Computed values

- Ba2PdGe in R3m: HSE density of states within about 0.2 eV of the Fermi level 0.414 states/eV per atom, mean Fermi velocity 4.257 10⁵ m/s
- (1 0 0)-oriented tetragonal HfAuAg surface in P4/nmm, thickness t = 5.1 Å: r²SCAN density of states within about 0.2 eV of the Fermi level 0.670 states/eV per atom